We ran CCSD(T)//ωB97X-D3(BJ) on the protonolysis reaction SnCl4 + (CH3)3CNH2 → Sn((CH3)3CNH)Cl3 + HCl in the gas phase and found that its ΔH_rxn at 298 K is 46.8 kJ mol⁻¹.
We ran DFT-PBEsol on a 5-atom Ru cluster on hydroxylated monoclinic HfO2(-111), with 2.3 terminal OH and 2.3 bridging OH per nm² (lowest-energy structure found, unreacted with the surface) (remark: the same calculation in r2SCAN+rVV10 missed its lab check; the intact adatom is only metastable; rests on an intact structure that is metastable against reacting with the surface) and found that its energy gain per atom on clustering of isolated adatoms (positive if clustering is favorable) is 1.75 eV and its ΔE for detaching one adatom to infinite separation on the surface is 2.89 eV.
When a Si dangling bond (backed by two O and one Si) near the interface of SiO2 on Si0.75Ge0.25(110) strained to Si (1.4 Å into the amorphous SiO2 from interface 1, total charge 0, reaction: Si-H + HCl → Si-Cl + H2) is calculated with RPBE (remark: one path at one site in one model; the products have a lower arrangement; not checked against measurements), the E_FS relative to isolated neutral passivated site + HCl(g) is 0.84 eV.
When N incorporated on the P sublattice next to a vacancy on the P sublattice in InP (defect charge -1, C1 point symmetry) is calculated with HSE06 at r2SCAN's lattice, the N–In separation averaged over 4 neighbours of the defect's nitrogen atom (64-site supercell, single-k-point sampling) is 2.244 Å.
We ran DFT-HSE06 on an interstitial Ni atom in monoclinic As2Se3 (space group P21/c, #14) (remark: a lower state may be missing; less sure for a partly filled d or f shell; this method missed its lab check) and found that its double donor level (2+/1+) above E_v is 0.53 eV, its double donor level (2+/1+) below E_c is 1.51 eV, its donor level (1+/0) above E_v is 1.37 eV and its donor level (1+/0) below E_c is 0.66 eV.
We ran harmonic transition-state theory on rev-vdW-DF2 on the reaction CH3OH* → CH3O* + H* on Mo(321) precovered with 2.4 (Cp) per nm² (1.67 nm² cell) (remark: this method missed its lab check on clean surfaces' barriers; the layer has a lower arrangement that the search missed; any barrier to entering the layer is left out) and found that its log10 of the probability of reaction per impinging gas molecule at 300 °C, provided the layer does not block it is -0.1.
We ran BEEF-vdW on rescaled rev-vdW-DF2 geometries on a layer of atomic F on the Si-terminated Mo3Si(110) surface (4.4 F atoms/nm²) (remark: the same calculation in rev-vdW-DF2 missed its lab check on pure metals) and found that its mean adsorption energy per adsorbed F atom with respect to gaseous HF minus 0.5 H2, negative = exothermic is -1.14 eV.
We ran optB88-vdW//rev-vdW-DF2 on the decomposition of SiH3CH3* to SiH2CH3* + H* over silicon-terminated tetragonal MoSi2(112) with preadsorbed iodine (5.6 atoms/nm²) (1.24 nm² surface supercell) (remark: the same calculation in rev-vdW-DF2 missed its lab check on clean surfaces' barriers; the layer rearranges into a higher form than its reference, and a lower one may exist; the surface itself rearranges; the barrier may be far too high, as the path may not begin at the reactant's lowest pose; the search may have missed a lower arrangement of the layer) and found that its reverse activation energy relative to the separately adsorbed products is 0.83 eV.
We ran DD-PBE0 on HSE06 geometries on Cl incorporated on the O sublattice next to Ge incorporated on the Al sublattice in alpha-Al2O3 (charge -1, spin 1/2, about C1 symmetry, nucleus: O with 3 Al at 1.78 to 1.88 Å, 2.87 Å from the atom with the most spin) and found that its ¹⁷O isotropic hyperfine coupling constant is -12.2 MHz, its anisotropic ¹⁷O hyperfine coupling constant b (A∥ = a + 2b) is -2.82 MHz, its ¹⁷O quadrupole coupling constant is 3.66 MHz and its integrated spin magnetization in the atom's Voronoi volume is 0.030 electrons.
When In incorporated on the Mo sublattice in MoP (space group P-6m2, #187) is calculated with PBEsol on r2SCAN geometries (remark: not checked against measurements), the heat of solution of indium (references: bulk In and bulk Mo) is 4.28 eV.
When P incorporated on the C sublattice next to P incorporated on the Si sublattice in 4H-SiC (4H polytype, charge +1, spin 1/2, on the hexagonal site of C and the quasi-cubic site of Si, about Cs symmetry, nucleus: C with 1 P at 1.79 Å and 3 Si at 1.90 to 1.93 Å, 1.79 Å from the atom with the most spin, mean of 2 alike) is calculated with r2SCAN on HSE06 geometries (remark: this charge is never the stable one), the integrated spin magnetization in the atom's Voronoi volume is 0.031 electrons.
We ran HISS on extra Si atom at an interstitial site near the SiO2/Si3N4 interface (1.8 Å into the amorphous SiO2 from interface 1, bonded to 1 N + 2 O + 1 Si at charge +2, bonded to 2 O + 2 Si at charge 0) (remark: one site in one model; includes a wider rearrangement of the stack; the defect moves or rebonds away from this site; not converged with the cell's size; the same calculation in HSE06 missed its lab check) and found that its (+2/0) charge transition level above the VBM of amorphous Si3N4 is 2.13 eV.
When the reaction O-BiCl2* + Sb(SiMe3)3 → O-BiCl(Sb(SiMe3)2)* + SiMe3Cl (ligand swap with a co-reactant; following O-H* + BiCl3 → O-BiCl2* + HCl; the grafted Bi is bonded to one O of the surface) on α-cristobalite SiO2(101) surface with a single-silanol density of 4.9 nm⁻² (surface cell area 1.63 nm²) is calculated with transition-state theory on r2SCAN+rVV10 (remark: not checked against measurements), the log10 of the rate coefficient in s⁻¹ for crossing the barrier out of the adsorbed state at 100 °C is -0.4, the log10 of the rate coefficient in s⁻¹ for crossing the barrier out of the adsorbed state at 200 °C is 2.3, the log10 of the rate coefficient in s⁻¹ for crossing the barrier out of the adsorbed state at 300 °C is 4.0 and the log10 of the rate coefficient in s⁻¹ for crossing the barrier out of the adsorbed state at 400 °C is 5.2.
We ran DFT-HSE06 on H_ad–Hf_Mo complex, free-standing 2H-phase MoSe2 single layer (remark: the same atoms are lower as another defect; such sites, shapes and spins missed their lab check) and found that its nearest-neighbour H–Se distance in charge state -1 is 1.59 Å and its H Bader charge, charge state -1 is -0.08 e.
We ran r2SCAN on HSE06 geometries on Co incorporated on the La sublattice in A-La2O3 (charge 0, spin 2, about Cs symmetry, nucleus: O with 1 Co at 1.83 Å and 3 La at 2.54 to 2.61 Å, 1.83 Å from the atom with the most spin, mean of 2 alike) (remark: in a test radical the isotropic part was over 25% off the all-electron value) and found that its ¹⁷O isotropic hyperfine coupling constant is -16.1 MHz and its anisotropic ¹⁷O hyperfine coupling constant b (A∥ = a + 2b) is -1.92 MHz.
When Pd on Ti's site in tetragonal BaTiO3 (space group P4mm) is calculated with DD-RSH-CAM (remark: the perfect host is probably unstable at 0 K), the nearest-neighbour Pd–O distance, charge state 0 is 1.93 Å, the off-centre displacement of the Pd atom at charge 0 is 0.18 Å, the nearest-neighbour Pd–O distance, charge state -2 is 2.18 Å, the off-centre displacement of the Pd atom at charge -2 is 0.11 Å, the nearest-neighbour Pd–O distance, charge state -3 is 2.20 Å and the off-centre displacement of the Pd atom at charge -3 is 0.10 Å.